Calculated properties

crystal, symmetry, system, method, remark, result
diamond cubic Si, Fd-3m, "Au on Si's site next to interstitial vanadium (V, which isn't a vacancy), charge 0, spin 1, about C3v symmetry, nucleus: Au with 4 Si at 2.34 to 2.44 Å and 1 V at 2.58 Å, part of the defect, 2.58 Å from the atom with the most spin", HSE06 hybrid DFT, -, Voronoi atomic spin population ρ -0.135 electrons; integrated s spin density inside the atomic PAW sphere -0.007 electrons; atomic p spin population ρp (PAW sphere) -0.085 electrons
bilayer of GaSe-type Ga2SSe (Se-Ga-Ga-S from the bottom) on ZrS2 in AbC BccB stacking, -, "stacking written from the bottom layer up, anion sites capitalized, lattice mismatch fully accommodated by strain", r2SCAN+rVV10, not checked against measurements, energy relative to AbC AbbA stacking 11.44 meV per unit cell; interlayer spacing d (between the facing atomic planes) 3.221 Å; ΔV (top vacuum − bottom vacuum) -162.7 mV; frequency of the shearing vibration between rigid layers 13.4 cm⁻¹; rigid-layer breathing mode frequency 32.5 cm⁻¹; interlayer electron transfer (bottom to top) -1.64 ×10¹² cm⁻²
excess Li atom in non-crystalline TeO2, -, "q = +1, cell-to-cell mean", r2SCAN meta-GGA, a learned potential made the glass, Bader charge of Li at the transition state of migration 0.90 e; total magnetization at the diffusion saddle point 0.0 μ_B; distance from Li to its nearest atom at the transition state of migration 1.79 Å; network deformation energy of the glass in the activated state of the diffusion hop 1.14 eV
luzonite Ga3AlAs4, P-43m, "Cr on Ga's site, an ordered alloy", r2SCAN meta-GGA, -, unpaired-spin count for q = +1 2; unpaired-spin count for q = 0 3; unpaired-spin count for q = -1 4; unpaired-spin count for q = -2 5; μ_Cr in the PAW sphere at defect charge state q = +1 2.60 μ_B; μ_Cr in the PAW sphere at defect charge state q = 0 2.91 μ_B
reaction Cu(hfac)(cod)* → Cu(CF3C(O)CC(CF3)O)(cod)* + H* on Al/Cu-terminated θ-CuAl2(101), -, "cod: 1,5-cyclooctadiene, hfac: hexafluoroacetylacetonate", harmonic transition-state theory on RPBE//rev-vdW-DF2, "the surface itself rearranges; the barrier may be too low, as DFT didn't follow the whole path; a much lower path may exist; it probably has a faster way to split", "log10 of the forward rate constant in s⁻¹ at 200 °C -3.6; log10 of the forward rate constant in s⁻¹ at 300 °C -0.5; log10 of the forward rate constant in s⁻¹ at 400 °C 1.7; log10 of the reverse rate constant in s⁻¹ at 300 °C, per site at unit coverages 4.6; log₁₀ of the surface reaction probability per collision from the gas phase at 300 °C -17.6"
zirconium silicate, No. 141, W replacing Zr (W_Zr), r2SCAN meta-GGA, -, tungsten Bader net charge at a total defect charge of +2 3.22 e; tungsten Bader net charge at a total defect charge of +1 2.92 e; tungsten Bader net charge at a total defect charge of 0 2.55 e; tungsten Bader net charge at a total defect charge of -1 2.14 e
SiF4 adsorbed on Si-terminated PtSi(011) (axes b < a < c) precovered with 10.1 Si per nm², -, 1.58 nm² surface supercell, RPBE//rev-vdW-DF2, the same calculation in rev-vdW-DF2 missed its lab check on clean surfaces, "adsorption energy E_ads (negative = bound) 0.10 eV; E_ads − E_ads(clean surface), positive if weaker 0.00 eV"
two H at a single O vacancy site in amorphous In Ga oxide with In and Ga in the atomic ratio 2:1, -, site average, HISS + transition-state theory with r2SCAN prefactors, a learned potential made the glass; not checked against measurements; in r2SCAN it would probably ionise first at most sites, "log10(k/s⁻¹) of the lowest-barrier metal-to-metal H hop at 100 °C, q = 0 -0.1"
"hydroxylated β-Ga2O3(010), with 5.8 terminal OH and 5.8 bridging OH per nm²", -, "Ga atom (in C2H6GaO3; bonded to O and C, and to 2 O of the surface) of the adsorbed product of the step O-GaMe2* + O3 → O-GaMe(OOOMe)* (earlier: GaMe3 binds at O-H and loses Me as CH4), coverage 0.73 per nm²", HSE06 ΔSCF on r2SCAN+rVV10 geometries, not checked against measurements; the product may have lower forms, ΔBE(Ga 2p3/2) relative to Ga bonded to 3 C in GaMe3(g) -0.06 eV
hydroxylated anatase TiO2(001) slab with 4.7 terminally bound OH per nm² of surface, -, "C atom (bonded to 3 H and C) of intact adsorbed EtOH, 0.78 nm⁻² coverage", HSE06 ΔSCF on r2SCAN+rVV10 geometries, not checked against measurements; the real surface's full reconstruction is left out, ΔBE(C 1s) relative to the C bonded to 3 H and C in gaseous C2H5OH -0.22 eV
aqueous-phase hydrolysis of the Sc-N linkage by H3O⁺ in the ScCl2(H2O)-NHSc(OH)2(H2O) cluster representing ScN, -, "explicit solvation by 3 extra waters, 1 molar etchant, hydrolytic mechanism", LC-ωPBE-D3(BJ)/SMD//B3LYP-D4, "this method missed its lab check; includes the metal's uptake of water; the metal may hold too few waters; forms with a further bridge, which can be much lower, were left out", "G(reactant complex) − G(separated reactants) at 25 °C -130.3 kJ/mol; Gibbs energy of the transition state relative to the separated reactants (Sc-N breaks and 2 H transfers, 25 °C) -64.0 kJ/mol; Gibbs free energy of the product complex relative to the separated reactants at 25 °C -172.9 kJ/mol"
amorphous InGaZnO4 with 6.9 OH per nm², -, "band of the O-H stretch of weakly hydrogen-bonded OH bonded to two Zn (one mode per cell) at the reacting site after the step O-H* + O-AlCl2* → (O)2AlCl* + HCl (earlier: AlCl3 monomer binds at O-H and loses Cl as HCl), 1.2 nm² cell", DFT (PBEsol), "not checked against measurements; one small patch, and a learned potential made the glass; other bonds also changed, which the equation doesn't show; the product may have lower forms", "infrared intensity I⊥ (per cell, field perpendicular to the surface plane) 99 km/mol"
amorphous InGaZnO_x (In/Ga/Zn molar ratio 10/1/1), -, "O atom (bonded to 4 In; 3.95 Å from the defect) at an O vacancy holding one H (charge +1; as H on metal; the missing O was bonded to 1 In, 1 Ga and 1 Zn; nearest metals Ga at 1.8 Å, Zn at 2.0 Å, In at 2.2 Å, In at 3.3 Å and In at 3.7 Å)", LAK on r2SCAN geometries, such values missed their lab check; a learned potential made the glass; the structure isn't a minimum in HSE06, NQCC C_Q for ¹⁷O -3.51 MHz
α-cristobalite SiO2(101) with a single-silanol density of 4.9 nm⁻², -, "band of the O-H stretch of hydrogen-bonded OH bonded to Si (2 modes per cell) at the reacting site after the step O-MoCl4* + N2H4 → O-MoCl3(NHNH2)* + HCl (earlier: MoCl5 binds at O-H and loses Cl as HCl), 1.6 nm² supercell", DFT (PBEsol), not checked against measurements; the product may have lower forms, "infrared intensity I⊥ (per cell, field perpendicular to the surface plane) 360 km/mol"
otherwise H-covered Ge(110), -, "reaction F* + H* → HF(g) (recombinative desorption) at two top atoms that face each other across a trough (Ge-F and Sn-H), 1.36 nm² cell", r2SCAN+rVV10, -, "d(F–H) at the TS (bond formed) 1.12 Å; R(Sn-H) in the transition-state geometry, bond broken 2.09 Å; R(Ge-F) in the transition-state geometry, bond broken 2.05 Å; lower bound on the TS imaginary frequency 325 cm⁻¹"
reaction Ru(PhEt)(chd)(g) + 37/2 O2(g) → Ru(s) + 14 CO2(g) + 9 H2O(g), -, "PhEt: ethylbenzene, chd: 1,3-cyclohexadiene", CCSD(T) with measured sublimation enthalpies, -, ΔH(298 K) of reaction -81.24 eV